DFT results

| Formula | Space group | Case | Functional | Remark | Result | experimental value |
|---|---|---|---|---|---|---|
| triclinic La10C4I15 | P-1, #2 | - | r2SCAN+rVV10 | - | net spin moment 0.00 Bohr magnetons per atom | - |
| LaPt4Ge12 | Im-3 | - | r2SCAN, from the optical spectrum | - | intraband plasma frequency 3.57 eV | - |
| orthorhombic In3GeO6 | Cmc2_1, #36 | - | HSE | - | calculated band gap 0.00 eV | - |
| hexagonal VSe (vanadium monoselenide) | P6_3/mmc, #194 | - | r2SCAN, Reuss's bound at 300 K | - | r2SCAN Reuss-averaged bulk modulus at 300 K 80.3 GPa | - |
| trigonal Ba2MgSn6 | P-3m1, #164 | - | r²SCAN | - | density ρ 6.13 g cm⁻³; energy relative to competing phases 35 meV/atom; cohesion energy 3.29 eV/atom; DOS at the Fermi level 0.40 per eV per atom | - |
| monoclinic CdAl4As4S | Cm, #8 | - | HSE | - | calculated band gap 0.93 eV | - |
| hexagonal GdTa7O19(10-11) | P-6c2, #188 | - | r²SCAN | - | surface energy per unit area 1.30 J m⁻² | - |
| Sc3AuO | I4/mcm | (112) surface | r2SCAN+rVV10 | - | surface energy per unit area 1.89 J m⁻² | - |
| orthorhombic Zr4AlC2 | Cmcm, #63 | - | r²SCAN | - | heat of formation -0.73 eV/atom | - |
| cubic Sr2Si | Fm-3m | temperature: 900, bands: hse06, carriers: electrons, doping: 19 | phonons at Γ and the response to a field (r2SCAN) | - | zero-frequency dielectric constant ε(0) given to AMSET 16.1; polar phonon effective energy ħω_eff 30 meV | - |
| Ba3Fe2WO9 | P63/mmc | - | r2SCAN+U | - | bulk modulus K 136 GPa | - |
| orthorhombic LuPdGa2 | Cmcm, #63 | - | r²SCAN | - | density ρ 9.91 g cm⁻³; energy relative to competing phases -33 meV/atom; cohesion energy 4.34 eV/atom; DOS at the Fermi level 0.34 per eV per atom | - |
| rhombohedral Mg2InSbO6(2-1-16) | R3, #146 | - | r²SCAN | may be polar | surface energy per unit area 1.68 J m⁻² | - |
| triclinic IrSb2 | P-1, #2 | - | r2SCAN+D4 | - | density ρ 10.28 g cm⁻³; energy relative to competing phases 268 meV/atom; DOS at the Fermi level 0.16 per eV per atom | IrSb2 (arsenopyrite, P21/c): density 11.17 g/cm³ (298 K) |
| rhombohedral YCu3Se3 | R-3, #148 | - | r²SCAN | without LO-TO splitting | highest Γ-point phonon frequency 207 cm-1 | - |
| TiCoGa5 | P4/mmm | (112) surface, no spin | r²SCAN | - | surface energy per unit area 1.04 J m⁻² | - |